Computed values

Calculations on a Cu3Sn(0001) slab (P63/mmc) (4.2 Å thick film) with PBEsol yield a density of states N(E) averaged over approximately EF ± 0.2 eV of 0.512 states/eV per atom. Calculations on an ordered In0.2Ga0.4Al0.4As(010) slab (Cm) (6.2 Å thick film) with HSE06 yield a calculated smallest direct gap of 1.206 eV. With PBEsol, we obtain for fluorite CaF2 an E_form of -3.9 eV per atom. In experiments on it, the formation enthalpy is -1228 kJ/mol, or -4.242 eV/atom (cubic). With SCAN, we obtain for the (110) surface of rock-salt YN (Fm-3m) (10.3 Å film) an electron affinity of 2.0 eV. With RPBE, we obtain for a Mn2RuGe(100) slab (Ama2) (4.1 Å thick film) a magnetic moment per atom of 1.4 μB/atom. With LDA, we obtain for an Y2O3(0001) slab (R-3c) (7.5 Å thick film) a calculated smallest direct gap of 3.198 eV. As measured, bulk Y2O3 (Ia-3) has a band gap of 5.5 eV. With PBEsol, we obtain for a neutral Ti vacancy in Ti4Co7Ge6 (Im-3m) (34-atom cell) a mean radial shift ⟨Δr⟩ of the defect's first neighbours (negative if inward) of -0.044 angstrom and a max. displacement of host atoms of 0.133 angstrom. Calculations on a Ti2N2O(010) slab (Cc) (10.2 Å thick film) with PBEsol yield an electron affinity of 4.7 eV. With PBE, we obtain for ordered Ga0.5In0.5As0.5Sb0.5 (P3m1) a V/N of 30 Å3/atom. Calculations on La9Pd2Pt4 (P1) with SevenNet-l3i5 (machine-learned potential) yield an E_form of -0.9 eV per atom. Calculations on a TaVO5(010) slab (P21/m) (3.7 Å thick film) with SevenNet-l3i5 (machine-learned potential) yield a surface energy γ of 0.5 J/m^2. Calculations on a Ga2AlSbAs2(11-20) slab (P3m1) (8.2 Å thick film) with PET-MAD-S 1.6 (machine-learned potential) yield a surface energy γ of 0.6 J/m^2. With PBEsol, we obtain for a tetragonal BaZn2As2(101) slab (3.9 Å thick film) an avg. NN distance rNN of 2.579 angstrom, a distance between the top and bottom atomic planes of the slab of 2.456 angstrom and a minimum nearest-neighbour distance of 2.426 angstrom. With rev-vdW-DF2, we obtain for PbZrSeS2 (Pm) a mixing enthalpy with respect to R3m PbZrS3 and R3m PbZrSe3 of -4.542 meV atom⁻¹. Calculations on a neutral hafnium vacancy defect (next to 1 S and 5 Se) in Hf3SSe5 (Cm) (27-atom cell, chemical potentials of the pure elements) with optB88-vdW (remark: doubtful: it includes the strain energy of another functional's geometry) yield an energy of formation of 7.0 eV. With PBEsol, we obtain for a thin film exposing the (100) face of TiSi (ca. 10 Å thick, outermost silicon exchanged for aluminum) a workfunction of 3.4 eV. With MACE-MPA-0 (machine-learned potential), we obtain for In2AlP2Sb (Imm2) a lowest ω_opt(Γ) (< 0 if imaginary) of 61.72 cm-1. Calculations on ScGeBiTe4 (R3m) with r²SCAN (remark: doubtful: it includes the strain energy of another functional's geometry) yield an E_form of -0.6 eV per atom. With HSEsol, we obtain for a GeSi2(11-20) slab (P3m1) (hydrogen-terminated film, 5.9 Å thick) an electron affinity of 3.1 eV. With AM05, we obtain for PtPdSi2 (Pmn21) a density of states N(E) averaged over approximately EF ± 0.2 eV of 0.230 states/eV per atom. With PBE, we obtain for ordered AlP0.25Sb0.75 (Pmm2) (ε_biaxial = +2%, strain plane (001)) a calculated maximum gap around the Fermi energy of 0.676 eV and a calculated energy separation between the highest filled and lowest empty states of 0.676 eV. With PBE, we obtain for a t-HfO2(100) slab (5.4 Å thick film) an avg. NN distance rNN of 2.074 angstrom, a distance between the top and bottom atomic planes of the slab of 3.856 angstrom and a minimum nearest-neighbour distance of 2.048 angstrom. With PBEsol, we obtain for a free-standing 2D crystal of NbSnPtSe4S2 an avg. NN distance rNN of 2.499 angstrom, a vertical distance between the top and bottom atoms of 3.354 angstrom, a lattice parameter a of 3.582 angstrom, a unit-cell parameter b of 18.29 angstrom, an average distance from S to its 3 nearest neighbors of 2.479 angstrom and an average distance from Se to its 3 nearest neighbors of 2.615 angstrom. With mBJ, we obtain for cubic perovskite KMnF3 (remark: not the ground state) a maximum site-projected spin moment of 4.656 Bohr magnetons. When it is measured, the ordered moment is 5 μB (perovskite, for Mn).